Simulation summary

An O atom (bonded to 4 In; 3.23 Å from the defect) at an O vacancy holding one H (charge -1; as H on metal; the missing O was bonded to 3 In and 1 Ga; nearest metals Ga at 1.6 Å, In at 1.8 Å, In at 2.3 Å, In at 2.7 Å and In at 3.4 Å) in a-In–Ga–Zn–O with cation ratio In:Ga:Zn = 3:1:1 was studied in LAK on r²SCAN geometries (remark: such values missed their lab check; a learned potential made the glass; metals trap two of the electrons, and in HSE06 such forms are almost never as stable as charge +1), where its ¹⁷O quadrupolar coupling constant C_Q equals 3.37 MHz. Within r2SCAN meta-GGA, a Ga atom (bonded to 5 O; to 4 O without the defect; 2.45 Å from the defect) at interstitial H (charge +1; as a hydroxyl; nearest metals Ga at 2.4 Å, Ga at 2.4 Å, Ga at 2.5 Å, Ga at 2.9 Å and Zn at 3.1 Å) in Ga-Zn-O in the amorphous phase (Ga:Zn at. ratio 5:1) (remark: such values missed their lab check; a learned potential made the glass) is found to have a ⁷¹Ga quadrupolar coupling constant C_Q of 19.0 MHz and a quadrupole asymmetry parameter η of 0.45.